DFT results

[r²SCAN+rVV10] slab model of the monoclinic HfO2 (001) surface (P21/c, free-standing, 6 cation layers), 2×1 cell, bare, doped with 2 N for O and 1 O vacancy per 53 Å² cell, dopants in the middle layers (remark: not checked against measurements): energy of solution of nitrogen from NH3, releasing H2O = 3.438 eV per N, absolute difference in vacuum-level step between the doped and undoped films = 0.15 eV
[r²SCAN on r²SCAN+rVV10 geometries] a free-standing (100) film of 6 cation layers cut from polar orthorhombic (Pca21) ZrO2, polar axis c, 1×2 cell, bare, doped with 2 N for O and 1 O vacancy per 51 Å² cell, dopants in the second cation layer (remark: not checked against measurements; the doped film is only metastable): energy of solution of nitrogen from NH3, releasing H2O = 3.069 eV per N, dopant-induced shift in the vacuum-level step ΔE_vac (dopant side minus far side) = 0.18 eV
[LDA on r²SCAN+rVV10 geometries] t-Hf0.5Zr0.5O2 (101) slab in vacuum (P42/nmc, 6 cation layers), indexed on a 3.6 × 3.6 × 5.2 Å cell, Hf and Zr in alternate planes, bare, doped with 2 N for O and 1 O vacancy per 45 Å² cell, dopants in the second cation layer (remark: not checked against measurements; the doped film is only metastable): energy of solution of nitrogen from NH3, releasing H2O = 2.347 eV per N, dopant-induced shift in the vacuum-level step ΔE_vac (dopant side minus far side) = -0.95 eV